The band of the wag of CH2 bonded to C and N (mixed with the umbrella of CH3 bonded to C; 4 modes per cell) at the reacting site after the step O-H* + Hf(NEt2)4 → O-Hf(NEt2)3* + HNEt2 on alpha-cristobalite SiO₂ (101) surface carrying 4.9 × 10¹⁴ single silanols/cm² (1.6 nm² supercell) was studied in rev-vdW-DF2 (remark: such values missed their lab check in r2SCAN+rVV10; the product may have lower forms), where its intensity-weighted band center in the harmonic approximation equals 1351 cm⁻¹.
Within DFT (PBEsol), the band of the Si-O stretch of OH bonded to Si (4 modes per cell) at the reacting site before the step O-H* + Hf(NMe2)4 → O-Hf(NMe2)3* + HNMe2 on (0001) face of beta-Si₃N₄ carrying 6.0 OH sites and 6.0 NH sites per nm² (1.5 nm² supercell) (remark: such values missed their lab check in r2SCAN+rVV10) is found to have an intensity-weighted band center in the harmonic approximation of 913 cm⁻¹.
The carbon-gallium pair (C_Al–Ga_Al) in α-Al₂O₃ (charge +2, C1 symmetry, local vibrational mode: the 2nd highest of 3) was studied in HSE06 at r2SCAN's lattice (remark: its lab check passed, but had no case like this), where its mode frequency (harmonic) equals 1425 cm⁻¹.
Within rev-vdW-DF2, the band of the Ga-N stretch of NH2 bonded to Ga (4 modes per cell) at the reacting site before the step N-H* + HfCl4 → N-HfCl3* + HCl on saturated GaN(10-10) with one Ga–NH₂ bond per topmost Ga and one N–H bond per topmost N (1.0 nm² supercell) is found to have an intensity-weighted band center in the harmonic approximation of 577 cm⁻¹.
The molybdenum-hydrogen pair (Mo_W–Hᵢ) in 2H-WSe₂ (2H polytype, at the measured lattice, charge +1, Cs symmetry, local vibrational mode: the 3rd highest of 3 found about its light atoms) was studied in r2SCAN meta-GGA, where its mode frequency (harmonic) equals 793 cm⁻¹ and its harmonic frequency with the defect's H replaced by D equals 563 cm⁻¹.
The band of the bend of CH bonded to two C and Ir (mixed with the C-C stretch of CH bonded to two C and Ir; the 2nd highest in wavenumber of 5 such; 2 modes per cell) at the reacting site before the step C5H5* + H* → CpH (earlier: CpH dissociates at a bond to H) on bare Ir(111) surface (1.0 nm² supercell) was studied in r2SCAN+rVV10 (remark: such values missed their lab check in r2SCAN+rVV10), where its intensity-weighted band center in the harmonic approximation equals 1266 cm⁻¹ and its harmonic wavenumber after deuteration (H → D) equals 1067 cm⁻¹.
The band of the bend of SiH bonded to two Si and Sn (the lower in wavenumber of 2 such; one mode per cell) at the reacting site before the step H* + H* → H2(g) (at the two atoms of one dimer (Si-H and Sn-H)) on otherwise clean Si(001)-2×1 (2.4 nm² cell) was studied in DFT (PBEsol), where its harmonic normal-mode frequency equals 540 cm⁻¹.
The band of the antisymmetric Hf-O stretch of O bonded to C and two Hf (mixed with the symmetric Hf-O stretch of OH bonded to two Hf; one mode per cell) at the reacting site after the step O-H* + Hf(OMe)4 → O-Hf(OMe)3* + MeOH on hydroxylated monoclinic HfO2(-111), with 2.3 terminal OH and 2.3 bridging OH per nm² (1.3 nm² cell) was studied in r2SCAN+rVV10 (remark: such values missed their lab check in r2SCAN+rVV10; the product may have lower forms; less sure, as it couples to atoms that were held), where its harmonic normal-mode frequency equals 483 cm⁻¹ and its harmonic wavenumber after deuteration (H → D) equals 467 cm⁻¹.
Within rev-vdW-DF2, the band of the symmetric C-H stretch of CH3 bonded to three Mo (one mode per cell) at the reacting site after the step GaMe3 → GaMe2* + Me* on bare Mo(110) surface (1.1 nm² supercell) (remark: such values missed their lab check in r2SCAN+rVV10; the product may have lower forms) is found to have a harmonic normal-mode frequency of 2636 cm⁻¹.
The vacancy-hydrogen pair (V_O–Hᵢ) in C-type Y₂O₃ (charge +1, C1 symmetry, local vibrational mode: the highest of 3) was studied in r2SCAN meta-GGA (remark: the H fills the vacancy), where its mode frequency (harmonic) equals 1093 cm⁻¹ and its harmonic frequency with the defect's H replaced by D equals 781 cm⁻¹.
Within r2SCAN+rVV10, a loss peak (mostly the C-H stretch of CH3 bonded to N; the 3rd highest in wavenumber of 3 such) in the infrared difference spectrum (after less before, reacting groups only, field normal to the surface, 20 cm-1 line width) of the step NMe2* → MeN=CH2* + H* (earlier: NMe2 is adsorbed alone) on bare Ru(0001) surface (1.0 nm² supercell) (remark: such values missed their lab check in r2SCAN+rVV10; the product may have lower forms) is found to have a harmonic normal-mode frequency of 2775 cm⁻¹.
Within rev-vdW-DF2, the band of the Ge-Si stretch of Si bonded to three C and Ge (mixed with the skeletal bend at Si bonded to three C and Ge; one mode per cell) at the reacting site after the step Ge-H* + SiMe3(NMe2) → Ge-SiMe3* + HNMe2 on H-terminated Ge(111) (one H per surface Ge atom) (1.2 nm² supercell) (remark: the product may have lower forms) is found to have a harmonic normal-mode frequency of 318 cm⁻¹.
Zn on Ga's site next to interstitial H in zinc-blende GaAs (F-43m) (charge 0, C3v symmetry, local vibrational mode: the highest of 2, mainly a stretch of As-H) was studied in r2SCAN meta-GGA (remark: rough, as the stretch pulls hard on its neighbours), where its mode frequency (harmonic) equals 2204 cm⁻¹, its harmonic vibrational frequency (64-site supercell, single k-point) equals 2209 cm⁻¹ and its harmonic frequency with the defect's H replaced by D equals 1567 cm⁻¹.
Within PBEsol at r2SCAN's lattice, the beryllium-oxygen pair (Be_In–O_P) in zinc-blende InP (F-43m) (charge 0, C3v symmetry, local vibrational mode: the highest of 8, 2-fold degenerate) is found to have a harmonic vibrational frequency (64-site supercell, single k-point) of 548 cm⁻¹.
The gallium-silicon pair (Ga_Zr–Si_Zr) in monoclinic ZrO₂ (charge -1, C1 symmetry, local vibrational mode: the highest of 3) was studied in r2SCAN meta-GGA (remark: its lab check passed, but had no case like this), where its mode frequency (harmonic) equals 888 cm⁻¹ and its harmonic LVM frequency ω with ³⁰Si instead of ²⁸Si as the defect Si atom equals 877 cm⁻¹.
Within RPBE at r2SCAN's lattice, the boron-scandium pair (B_Si–Sc_Si) in 4H-SiC (4H polytype, charge -1, Cs symmetry, local vibrational mode: the 2nd highest of 4, mostly of atoms other than the defect's B, in a phonon gap) (remark: its lab check passed, but had no case like this) is found to have a mode frequency (harmonic) of 691 cm⁻¹.
The carbon-strontium pair (C_O–Sr_Hf) in HfZrO₄ (Pc) (polar orthorhombic phase, Hf and Zr in alternate (001) planes, charge 0, at a 3-fold site of O, C1 symmetry, local vibrational mode: the only one) was studied in HSE06 at r2SCAN's lattice (remark: its lab check passed, but had no case like this; the structure may be metastable in r2SCAN), where its mode frequency (harmonic) equals 977 cm⁻¹.
Within r2SCAN+rVV10, the band of the bend of OH bonded to two Zn (the lower in wavenumber of 2 such; one mode per cell) at the reacting site after the step O-AlCl2* + H2O → O-AlCl(OH)* + HCl (earlier: AlCl3 monomer binds at O-H and loses Cl as HCl) on amorphous InGaZnO₄ with a surface OH density of 6.9 nm⁻² (1.2 nm² supercell) (remark: such values missed their lab check in r2SCAN+rVV10; one small patch, and a learned potential made the glass; noisy force constants; the product may have lower forms) is found to have a harmonic normal-mode frequency of 631 cm⁻¹.
Interstitial nitrogen (Nᵢ) in wurtzite AlN (charge 0, Cs symmetry, local vibrational mode: the only one, mainly a stretch of N-N) was studied in r2SCAN meta-GGA, where its mode frequency (harmonic) equals 1240 cm⁻¹, its harmonic vibrational frequency with the defect's ¹⁴N replaced by ¹⁵N equals 1222 cm⁻¹ and its ω_harm (¹⁴N → ¹⁵N at an N 1.38 Å from the defect N) equals 1218 cm⁻¹.
Within r2SCAN+rVV10, the band of the symmetric W-N stretch of N bonded to two C and two W (mixed with the motion of the slab's own bonds; one mode per cell) at the reacting site after the step SiMe3(NMe2) → SiMe3* + NMe2* on bare W(110) surface (1.1 nm² supercell) (remark: such values missed their lab check in r2SCAN+rVV10; the product may have lower forms) is found to have a harmonic normal-mode frequency of 307 cm⁻¹ and a harmonic wavenumber after deuteration (H → D) of 283 cm⁻¹.